Calculated properties

## Fr2HCl (space group R-3m)
GAM results
computed smallest direct gap: 2.837 eV

## ScSe2 (space group P-1), sheet, 3 layers
HISS+SOC results
computed smallest direct gap: 2.982 eV
hole mass (harmonic mean over directions): 1.238 m_e

## Ga2AlBAs4 (space group Cm), (010) surface, film thickness 7.7 Å
HISS results
computed smallest direct gap: 2.071 eV

## PbSn4S5 (space group I4), (100) surface, film thickness 13.7 Å
HSE06 results
computed smallest direct gap: 1.275 eV